Calculated properties

With r2SCAN+rVV10 with independent particles and HSE06's gap, at long wavelengths, we obtain for rhombohedral Li<sub>2</sub>MgZnN<sub>2</sub> in R3m, #160 a Δn(ω→0) in the IPA of 0.004 and a zero-frequency IPA refractive index n(0) of 2.20.
With r2SCAN+rVV10 with independent particles and HSE06's gap, at long wavelengths, we obtain for orthorhombic Cd<sub>2</sub>SbBF<sub>4</sub> in P2<sub>1</sub>2<sub>1</sub>2<sub>1</sub>, #19 a Δn(ω→0) in the IPA of 0.208 and a zero-frequency IPA refractive index n(0) of 2.11.
Calculations on tetragonal InSn<sub>2</sub>I<sub>5</sub> in I4/mcm, #140 with r2SCAN+rVV10 with independent particles and HSE06's gap, at long wavelengths yield a Δn(ω→0) in the IPA of 0.112 and a zero-frequency IPA refractive index n(0) of 2.79.
With r2SCAN+rVV10 with independent particles and HSE06's gap, at long wavelengths, we obtain for triclinic SiClF<sub>2</sub> in P-1, #2 a Δn(ω→0) in the IPA of 0.094 and a zero-frequency IPA refractive index n(0) of 1.64.
With r2SCAN with independent particles and G0W0's gap, at long wavelengths, we obtain for trigonal BaGaSnH in P3m1, #156 a Δn(ω→0) in the IPA of 0.856 and a zero-frequency IPA refractive index n(0) of 3.79.